Calculated properties

Formula	Space group	Case	Method	Remark	Result
beta2-F₆Na₂Th	-	neutral interstitial H, 27 atoms/cell	HSE06	-	calculated width of the largest electronic gap close to E_F 8.336 eV; calculated occupied-unoccupied gap 0.588 eV; net magnetic moment of the simulation cell (spin only) 1 μ_B; maximum local spin moment 0.346 μ_B
Fe-Co-Ni compound Fe₆Co₅Ni	-	(101̄0) slab, film thickness ~10 Å, {211}-oriented with respect to the parent cubic axes, Pt in place of the outermost Fe	PBEsol	-	workfunction 4.95 eV
ZrPd₂Si₂ (zirconium palladium silicide)	I4/mmm, No. 139	neutral vacant Zr site, 25 atoms/cell	MS-PBEl	-	DOS within ~0.4 eV of E_F 0.546 states/eV per atom
Hf-Zr-Sc-Al compound Hf₂ZrScAl₆	C2, No. 5	-	vdW-DF2	doubtful: it includes the strain energy of another functional's geometry	E_form -0.41 eV per atom
GaAlGe (gallium aluminum germanide)	-	(110) slab, about 11 Å thick, orientation given in the ordered crystal's axes, with magnesium in place of the outermost aluminum	PBEsol	-	workfunction 3.72 eV
Ca-La-Au compound CaLa₅Au₆	Immm, No. 71	(001) surface plane, slab thickness = 15.7 Å	MS1	doubtful: it includes the strain energy of another functional's geometry	surface energy 0.73 J/m2
Sc3In2Te6	C2/m	-	PBEsol	-	softest optical mode frequency at q = 0 (negative if unstable) 53.48 cm-1
layered LiMoO₂	R3̄m, No. 166	(101̄0) surface plane, slab thickness = 4.8 Å	r2SCAN	-	⟨d_NN⟩ 1.881 Å; film thickness t from the outermost nuclear positions 6.763 Å; minimum interatomic distance 1.808 Å